Simulation summary

calcium lead sulfide (CaPb2S3) (space group #164)
functional: WC
bulk modulus: 61 GPa

BaCa3Mg4P4H4 (space group #107)
functional: PET-OMAD-S (machine-learned potential)
bulk modulus: 43 GPa

Hf4Si2CN (space group #164)
functional: HSE12s
bulk modulus: 184 GPa

W4S7Te (space group #156)
functional: rVV10
bulk modulus: 58 GPa

cadmium indium selenide (CdIn2Se4) (space group #111)
functional: PBEsol
bulk modulus: 33 GPa

potassium lead chloride (K2PbCl4) (space group #12)
functional: PBEsol
bulk modulus: 16 GPa

VNi2Ga intermetallic (space group #11)
functional: SevenNet-l3i5 (machine-learned potential)
bulk modulus: 162 GPa

magnesium cadmium oxide (Mg3CdO4) (space group #65)
functional: PBEsol
bulk modulus: 152 GPa

Y2SSe2 (space group #160)
functional: r²SCAN+D3(BJ)
bulk modulus: 33 GPa

trigonal Li2ZrF6
functional: r2SCAN
bulk modulus: 66 GPa

cesium sodium cadmium antimonide (CsNaCd2Sb2) (space group #164)
functional: PET-MAD-S 1.6 (machine-learned potential)
bulk modulus: 24 GPa

lithium cadmium indium selenide (LiCdInSe3) (space group #8)
functional: MACE-MPA-0 (machine-learned potential)
bulk modulus: 32 GPa

TaPb2 (space group Fddd)
functional: PET-OMAD-S (machine-learned potential)
bulk modulus: 94 GPa

Ag4Al5 intermetallic (space group #2)
functional: EAM (force field)
bulk modulus: 105 GPa

TaIr2 intermetallic (space group #227)
functional: r2SCAN
bulk modulus: 319 GPa

magnesium cadmium sulfide (Mg2Cd3S5) (space group #119), in the unit cell of Mg2Cd3Se5
functional: HSE06
bulk modulus: 31 GPa

Co3AgRu3 (space group I4mm)
functional: PET-OMat-S (machine-learned potential)
bulk modulus: 182 GPa

Co4NiCu intermetallic (space group #174)
functional: PET-OMat-S (machine-learned potential)
bulk modulus: 190 GPa

YCo2NiGa4 intermetallic (space group #166)
functional: MACE-MPA-0 (machine-learned potential)
bulk modulus: 104 GPa

rubidium gadolinium telluride (RbGdTe2) (space group #166)
functional: PET-OMat-S (machine-learned potential)
bulk modulus: 26 GPa

V6CuTeSe (space group P-6)
functional: SevenNet-l3i5 (machine-learned potential)
remark: doubtful: it relaxed to a cell whose proportions differ from the given one's by over 8%
bulk modulus: 153 GPa

Mg2ZrGeO6 (space group #146)
functional: PBEsol
bulk modulus: 185 GPa

Sr2RhAl (space group R3m)
functional: HSE06
bulk modulus: 28 GPa

Ga6InP6Sb (space group R3m)
functional: PET-OMat-S (machine-learned potential)
bulk modulus: 65 GPa

niobium boride (NbB) (space group #62)
functional: PBEsol
bulk modulus: 278 GPa

W6PtAl (space group Pm-3)
functional: PBEsol
bulk modulus: 300 GPa

Nb8Re intermetallic (space group #139)
functional: PET-OMat-S (machine-learned potential)
bulk modulus: 186 GPa

Ti6MoCu (space group Pmmm)
functional: EAM (force field)
remark: doubtful: it relaxed to a cell whose proportions differ from the given one's by over 8%
bulk modulus: 123 GPa

ScB3N4 (space group #8)
functional: GFN1-xTB (tight binding)
bulk modulus: 99 GPa

Mg2GeS4 (space group #164)
functional: r2SCAN
bulk modulus: 57 GPa

SrLaGa8 intermetallic (space group #12)
functional: MACE-MPA-0 (machine-learned potential)
bulk modulus: 48 GPa

TaCo intermetallic (space group #11)
functional: r2SCAN
bulk modulus: 248 GPa